We ran r2SCAN meta-GGA on the (0001) Hf1 Ni3 surface in P63/mmc, no. 194 (NM calculation) and found that its work function is 4.76 eV.